AgBi4F13 (I-4, tetragonal), electrons in the conduction band
functional: r2SCAN+SOC
remark: The electrons are so heavy that they may hop rather than move in bands, which the calculation assumes
Seebeck coefficient at 900 K (doping 1e+18 per cm³): -815 μV/K
Seebeck coefficient at 900 K (doping 1e+19 per cm³): -617 μV/K
Seebeck coefficient at 900 K (doping 1e+20 per cm³): -418 μV/K
Seebeck coefficient at 900 K (doping 1e+21 per cm³): -217 μV/K

Sr2NBr (R-3m, rhombohedral), electrons in the conduction band
functional: HSE06+SOC
Seebeck coefficient at 900 K (doping 1e+18 per cm³): -665 μV/K
Seebeck coefficient at 900 K (doping 1e+19 per cm³): -468 μV/K
Seebeck coefficient at 900 K (doping 1e+20 per cm³): -275 μV/K
Seebeck coefficient at 900 K (doping 1e+21 per cm³): -111 μV/K